Computed values

[GGA-PBEsol] LiCa5Hg5Sn (Imm2): density of electronic states g(E) within roughly 0.4 eV on either side of the Fermi level = 0.509 states/eV per atom
[optB86b-vdW] GaBSb2 (R3m), on the lattice of InBSb2: density of electronic states g(E) within roughly 0.2 eV on either side of the Fermi level = 0.115 states/eV per atom
[HSE] trigonal lead magnesium chloride (PbMg₂Cl₆) (P3̄1m), sheared by +1.12% between the [11̄00] and [112̄0] axes: calculated min. direct gap = 5.271 eV, median of the energy distribution of optical transitions = 10.64 eV, strain energy = 0.318 meV/atom, tangential stress = 0.193 GPa
[r²SCAN] tetragonal AgPtCuAl₅ intermetallic (P4mm), uniaxial [001] strain of +0.75%: density of electronic states g(E) within roughly 0.2 eV on either side of the Fermi level = 0.272 states/eV per atom, strain energy = 0.412 meV/atom, stress along the uniaxial loading direction (positive for tension) = 0.947 GPa
[r²SCAN] orthorhombic Cu₂SnS₂Te (Imm2) (remark: doubtful: the gap is so narrow that the bands may be crossed or inverted): calculated min. direct gap = 0.136 eV
[SevenNet-0 (machine-learned potential)] tetragonal WZnAl₂ intermetallic (I4̄m2): single-crystal elastic constant C11 = 167.4 GPa, single-crystal elastic constant C12 = 192.3 GPa, single-crystal elastic constant C13 = 149.8 GPa, single-crystal elastic constant C33 = 265.6 GPa, single-crystal elastic constant C44 = 50.15 GPa
[r2SCAN+D3(BJ)] orthorhombic GaSCl (Amm2), -0.75% (001) biaxial strain: hole effective mass (harmonic mean over directions) = 1.586 m_0, strain energy = 0.930 meV/atom, average in-plane normal stress (+ tensile, − compressive) = -0.594 GPa
[r2SCAN+D3(BJ)] tetragonal manganese iron selenide (MnFeSe₂) (P4̄m2), uniaxial [001] strain of +1.5%: lattice constant a = 3.546 Å, c = 5.942 Å, density ρ = 5.973 g/cm3, avg. NN distance r_NN = 2.399 Å, shortest Mn–X distance (X in the first shell) = 2.399 Å, maximum distance from Mn to its first-shell neighbors = 2.507 Å
[HSE12s] cubic RhSn₂ intermetallic (Fm3̄m): K_0 = 119 GPa
[PBEsol+DMFT] BaCaMnO4 (I4mm), +1.5% uniaxial strain along [001]: calculated band gap = 1.34 eV
[GGA-PBEsol] orthorhombic plutonium germanide (PuGe) (Pnma): magnetic moment = 2.90 μ_B/atom
[HSE] trigonal lanthanum silver antimonide (LaAg₃Sb₂) (P3̄m1), sheared by +3.38% between the [11̄00] and [112̄0] axes (remark: doubtful: the gap is so narrow that the bands may be crossed or inverted): calculated band gap = 0.05 eV